DFT results

We ran r2SCAN on barium dioxide (P6_3/mmc) and found that its electronic permittivity by r2SCAN is 2.92.